Simulation summary

ZrHfNbN3 (space group P3m1) / optB88-vdW / average DOS within approximately ±0.2 eV of the Fermi level: 0.343 states/eV per atom
ordered InTeBr0.5I0.5 (space group Cm, monoclinic) / DFT (r2SCAN) / calculated smallest direct gap: 1.600 eV